r²SCAN gives Na$_4$Np$_3$TaN$_8$ (R-3m) a n(N 2p) per atom summed over filled states of 3.9 and an occupied N 2p band center relative to the Fermi level of -3.32 eV.
r²SCAN predicts that LaRh$_2$SbAs (P4/nmm) has an electric field gradient V$_{zz}$ at La of -2.15 ×10²¹ V/m², a La quadrupolar asymmetry parameter η$_Q$ of 0.00, a La NQCC (absolute value) of 10.7 MHz, a highest NQR transition frequency for La of 2.30 MHz, an electric field gradient V$_{zz}$ at Sb of -1.17 ×10²¹ V/m² and a Sb quadrupolar asymmetry parameter η$_Q$ of 0.00.
r²SCAN predicts that BaSrMg$_2$F$_8$ (I-4) has a mean Bader effective charge Q$_B$ of Ba of 1.73 e, a mean Bader effective charge Q$_B$ of Sr of 1.74 e, a mean Bader effective charge Q$_B$ of Mg of 1.79 e and a mean Bader effective charge Q$_B$ of F of -0.88 e.
HSE predicts that Sc$_2$GeTe$_4$ (C2/m) has a theoretical energy band gap of 0.80 eV.
HSE gives CBr$_3$F (fluorotribromomethane) (Pnma) a theoretical energy band gap of 4.64 eV.
r²SCAN+U gives KCoF$_6$ (R-3m) a Co NQCC (absolute value) of 185 MHz, a highest NQR transition frequency for Co of 39.7 MHz, an electric field gradient V$_{zz}$ at F of 21.7 ×10²¹ V/m² and a F quadrupolar asymmetry parameter η$_Q$ of 0.18.
r²SCAN+U+rVV10 gives CrOBr$_2$ (Immm) a net magnetization of 0.29 T and a degree of spin polarisation at the Fermi energy of 100 %.
r²SCAN+rVV10 gives PbGa$_2$I$_2$Br$_2$ (C2/m) a volume per atom of 35.9 Å^3/atom.